Simulation summary

1. orthorhombic potassium calcium chloride (KCaCl3) in Cmcm, orthorhombic, neutral vacant Cl site (Va_Cl) (site 1 of 2), 30-atom supercell: HSE calculated max. energy gap near EF 4.683 eV, calculated energy of the lowest unoccupied state relative to the highest occupied state 1.195 eV, net μ_spin per cell 1 μ_B, largest atomic spin magnetic moment 0.041 μ_B
2. arsenopyrite-type iridium pernitride, Nb incorporated on the Ir sublattice (Nb_Ir), dopant: Nb, 4.17%: DD-RSH-CAM calculated max. energy gap near EF 0.819 eV, calculated energy of the lowest unoccupied state relative to the highest occupied state 0.819 eV
3. monoclinic Ag4CdGe2S7 in Cc, monoclinic: DD-RSH-CAM calculated max. energy gap near EF 2.339 eV, calculated energy of the lowest unoccupied state relative to the highest occupied state 2.339 eV
4. double perovskite Ba2InSbO6, Ga incorporated on the In sublattice (Ga_In), 1-in-4 replacement: HSE calculated max. energy gap near EF 2.415 eV, calculated energy of the lowest unoccupied state relative to the highest occupied state 2.415 eV